Calculated properties

Within ωB97M-V//ωB97X-D3(BJ), gaseous ScCl2 (name: scandium dichloride) is found to have a Sc 4s share of the extra electron's orbital in the relaxed anion of 58 %, a Sc 3d share of the extra electron's orbital in the relaxed anion of 34 %, a share of the extra electron's orbital in the relaxed anion that lies outside the free atoms' occupied shells of 9 % and a root-mean-square radius of the extra electron's orbital in the relaxed anion of 2.0 Å.
Ta on Ga's site in CuAu-ordered GaAlAs2 (P-4m2) (an ordered alloy) was studied in HSE06, where its emission width at 300 K (electron capture at charge +1) equals 0.20 eV.